Computed values

| formula | symmetry | case | functional | remark | result |
|---|---|---|---|---|---|
| Y3Zn4Al7 | P-1, no. 2 | neutral Y on the Al site (YAl) (next to 5 Al, 2 Y and 3 Zn), 28-atom supercell, referenced to the pure elements | vdW-DF-cx | doubtful: it includes the strain energy of another functional's geometry | formation enthalpy 1.4 eV |
| HfZn3Ga3 | R-3m, no. 166 | - | HSEsol | - | bulk modulus K 90 GPa |
| GdHg(110) surface | Pm-3m, no. 221 | 15.7-Å-thick slab | CHGNet 0.3.0 (machine-learned potential) | - | surface energy per unit area 0.4 J m-2 |
| Al2In2BN2As3 | Pm, no. 6 | - | DFT-HSE06 | - | density of states within about 0.4 eV of the Fermi energy 0.086 states/eV per atom |
| La3Ir2PtSn3(10-10) surface | P-62m, no. 189 | 6.5-Å-thick slab | DFT-HSE06 | - | density of states within about 0.2 eV of the Fermi energy 0.454 states/eV per atom |
| RuZnSn4 | I4/mcm, no. 140 | neutral Zn on the Sn site (ZnSn), 24-atom supercell, referenced to the pure elements | DFT-PBEsol | doubtful | formation enthalpy 0.1 eV |
| ordered Cd0.2Hg0.8S0.2Se0.8(010) surface | Imm2, no. 44 | 8.6-Å-thick slab | DFT-HSE06 | doubtful: it includes the strain energy of another functional's geometry | surface energy per unit area 0.2 J m-2 |
| Ti5Al2C3 | R-3m | Ru substituting for Al, 1 in 8 | DFT-HSE06 | - | density of states within about 0.4 eV of the Fermi energy 0.344 states/eV per atom |
| Mo2C | P-31m | Co substituting for Mo, 1 in 18 | BEEF-vdW | doubtful: it includes the strain energy of another functional's geometry | substitution energy 0.9 eV |
| ordered Hg0.5Zn0.5Se(100) surface | Pna21, no. 33 | 7.2-Å-thick slab | BLYP+D3 | - | conduction band minimum below the vacuum level 4.1 eV |
| Hf2Si | I4/mcm, no. 140 | Fe atom occupying a Hf lattice site (FeHf), site fraction 1/16 | r2SCAN+rVV10 | - | density of states within about 0.4 eV of the Fermi energy 0.472 states/eV per atom; spin polarization near E_F 12.31 %; net magnetic moment of the simulation cell (spin only) 2.628 μB; maximum site-projected spin moment 2.984 μB |
| Fe3Co5 | P3m1 | (11-20) surface, 6.1 Å film | DFT-HSE06 | - | WF 4.0 eV |
| WRu2Si | - | (110) slab, ca. 8 Å thick, in the ordered crystal's own setting, outermost Ru sites occupied by Co | optPBE-vdW | - | WF 4.7 eV |
| MoCu | P4/mmm, no. 123 | - | DFT-HSE06 | doubtful: it includes the strain energy of another functional's geometry | E_f 0.4 eV atom⁻¹ |
| Sr4N2BrI | R-3m | neutral Sr interstitial, 32-atom cell | DFT-PBEsol | doubtful: the moment doesn't fit the electron count, so bands are partly filled on this k-mesh | net magnetic moment of the simulation cell (spin only) 1.483 μB; maximum site-projected spin moment 0.126 μB |
| Sr2PAt | R-3m, no. 166 | neutral At on the Sr site (AtSr), supercell of 28 atoms | WC | - | net magnetic moment of the simulation cell (spin only) 1 μB; maximum site-projected spin moment 0.183 μB |
| CuAgSiSSe2 | P21, no. 4 | - | DFT (LDA) | doubtful: it includes the strain energy of another functional's geometry | E_f -0.3 eV atom⁻¹ |
| CdSiP2 chalcopyrite(110) surface | - | 14.0-Å-thick slab | DFT-r2SCAN | - | surface energy per unit area 0.8 J m-2 |
| Y4HfN5 | I4/m | - | DFT-HSE06 | doubtful: it includes the strain energy of another functional's geometry | E_f -1.8 eV atom⁻¹ |
| Sc2AsS(11-20) surface | R-3m, no. 166 | 5.6-Å-thick slab | DFT-PBEsol | - | density of states within about 0.2 eV of the Fermi energy 0.445 states/eV per atom |
| CsMgBi(100) surface | P4/nmm, no. 129 | 5.0-Å-thick slab | HSE12s | - | conduction band minimum below the vacuum level 1.5 eV |
| V8Ir | I4/mmm | (110) surface, 12.6 Å film | DFT-r2SCAN | - | ⟨d_NN⟩ 2.533 Å; height difference between the highest and lowest nuclei in the film 10.53 Å; separation of the closest pair of atoms 2.496 Å |
| K2VBr6(111) surface | Fm-3m, no. 225 | 5.9-Å-thick slab | r2SCAN+D3(BJ)-ATM | - | surface energy per unit area 0.1 J m-2 |
| ordered MnAl0.5Ga2.5 | C222, no. 21 | - | DFT-r2SCAN | - | bulk modulus K 71 GPa |